First-principles data

- Hf2Ta3VC4 in C2, no. 5: PBEsol (remark: doubtful: it relaxed to a cell whose proportions differ from the given one's by over 8%) near-Fermi-level density of states (DOS, window half-width ≈ 0.4 eV) 0.339 states/eV per atom, Hill shear modulus 143.0 GPa, aggregate Young's modulus Y (VRH) 353.3 GPa, ω_max(Γ) of the simulation cell 775.6 1/cm, formation energy referenced to the Immm phases of HfV2C2 and HfTa2C2 18.95 meV atom⁻¹, Voigt-Reuss-Hill Poisson ratio ν_VRH 0.235
- LuGa4N5 in I4/m: PET-OMAD-S+D3(BJ) (machine-learned potential) atomic volume 10.0 Å³ per atom